## CF3COOH adsorbed on bare α-Al2O3(0001), coverage 0.73 per nm², reacted: split into C2O2F3 (on Al) and H (on O), 1 O-H bond opened
HSE06-D3//r2SCAN+rVV10 results
remark: not checked against measurements; other products may be lower
reactive adsorption energy from the gas (negative if exothermic): -2.49 eV

## BuPO3H2 adsorbed on amorphous HfO2 with 6.7 OH per nm², coverage 0.42 per nm², reacted: split into C4H10PO3 (on Hf) and H (on O), 1 O-H bond opened
RPBE-D3//r2SCAN+rVV10 results
remark: not checked against measurements; one small patch, and a learned potential made the glass; other products may be lower
reactive adsorption energy from the gas (negative if exothermic): -2.26 eV